First-principles data

Crystal & Space group & Functional & Spontaneous polarization [μC/cm2] \\
\hline
Pb$_{2}$DyTaO$_{6}$ & R3 & r2SCAN, at 0 K, by one route & 62.7 \\
Li$_{3}$NbSe$_{4}$ & Pmn2$_{1}$ & r2SCAN+rVV10, at 0 K, by one route & 53.1 \\
γ-CrO(OH) & Cmc2$_{1}$ & r2SCAN+rVV10, at 0 K, by one route & 21.2 \\
LiNbO3-type FeGaO$_{3}$ & - & r2SCAN, at 0 K, by one route & 116.3 \\
K$_{2}$(HTeO$_{3}$)$_{2}$·H$_{2}$O & P2$_{1}$ & r2SCAN+rVV10, at 0 K, by one route & 48.3 \\
Cs$_{2}$RbFeF$_{6}$ & Fm$\bar{3}$m & r2SCAN+U, at 0 K, by one route & 0.0 \\
H$_{2}$O$_{2}$ & P4$_{1}$2$_{1}$2 & r2SCAN+D4, at 0 K, by one route & 0.0 \\
MoO$_{3}$·H$_{2}$O & C2 & r2SCAN+rVV10, at 0 K, by one route & 36.0 \\